{"compound": "dissociation of adsorbed N2O into adsorbed NO and N on Mo(110) with 2.3 preadsorbed Cp ligands per nm²", "system": "1.75 nm² cell", "method": "RPBE//rev-vdW-DF2", "remark": "the clean surface's cell may differ in width; the clean surface's value is doubtful", "energy of the transition state less that on the clean surface, both relative to the gas [eV]": -0.08}
{"compound": "(101) face of alpha-cristobalite (SiO2) bearing 4.9 NH2 groups per square nanometer", "system": "C atom (in C4H10AlO; bonded to 3 H and Al) of the adsorbed product of the step N-H* + AlMe2(OiPr) → N-AlMe(OiPr)* + CH4, coverage 0.61 per nm²", "method": "PBEsol ΔSCF on r2SCAN+rVV10 geometries", "remark": "its lab check passed, but had no case like this; one of several forms of this termination; the surface is metastable, as it has a lower form; the product may have lower forms", "core-level C 1s binding energy (from the vacuum level of the adsorbate-free surface, calibrated to one measured line) [eV]": 287.93}
{"compound": "the gas-phase dissociation WCl5(NMe3)⁺ → WCl4(NMe3) + Cl⁺", "method": "ωB97M-V//ωB97X-D3(BJ)", "remark": "not checked against measurements; far from the other functionals", "dissociation energy at 0 K [eV]": 7.16}
{"compound": "Br-covered buckled-dimer Si0.5Ge0.5(100)-p(2×2) (9.8 Br per nm², starting from the bare surface)", "system": "reaction Br(g) → Br(surface), 1.23 nm² cell", "method": "rev-vdW-DF2//r2SCAN+rVV10", "remark": "r2SCAN+rVV10 missed its lab check on metals; a rebuilt layer, which a real surface needn't reach; one random arrangement of the alloy", "mean reaction energy (from zero up to this coverage) [eV]": -2.86}